Compound & Space group & System & Method & Remark & Theoretical band gap [eV] & experiment \\
\hline
GaP & P63/mmc & - & DFT (LDA) & - & 0.51 & GaP (phase not stated): band gap 2.3 eV (rounded value) \\
Zn$_{7}$S$_{6}$Se & Imm2, No. 44 & -1.5% biaxial strain in the (001) plane & DFT (LDA) & - & 2.01 & - \\
scacchite (MnCl$_{2}$) & - & on the lattice of CdCl2 & rev-vdW-DF2 & - & 1.77 & - \\
TiW4Ru5 & P4/mmm & +2.4% biaxial strain in the (001) plane & WC & - & 0.00 & - \\
Ge2Si & P3m1 & - & HSE06@PBE & - & 1.03 & - \\
ordered W$_{0.25}$Mo$_{0.75}$S$_{2}$ & Imm2, No. 44 & +5.4% shear strain between [100] and [001] & GFN1-xTB (tight binding) & doubtful: it relaxed to a cell whose proportions differ from the given one's by over 8% & 1.03 & - \\
Al$_{2}$Ga$_{3}$InN$_{6}$ & Cm, No. 8 & - & DFT-PBE & - & 1.62 & - \\
NiMnBAs & Pm, No. 6 & at 6 GPa & DFT-PBE & - & 0.00 & - \\
hexagonal K$_{3}$Sb & - & - & GLLB-SC & - & 2.40 & band gap 1.1 eV (hexagonal, Na3As type, n-type) \\
Sn$_{2}$CdPb$_{3}$Te$_{6}$ & Cmmm, No. 65 & - & DFT (r2SCAN) & - & 0.00 & - \\
2H-Ge & - & - & LAK & - & 0.26 & - \\
VOF$_{3}$ & Pnc2, No. 30 & +1.5% biaxial strain in the (100) plane & hybrid DFT (HSE06) & - & 3.51 & - \\